BeHg2Zn2Te5 [R3m], (11-20) slab, film thickness 8.8 Å | DFT-PBE | surface formation energy: 0.11 J/m^2
wurtzite MgTe [P63mc], (11-20) slab, film thickness 20.5 Å | MACE-MPA-0+D3(BJ) (machine-learned potential) | surface formation energy: 0.46 J/m^2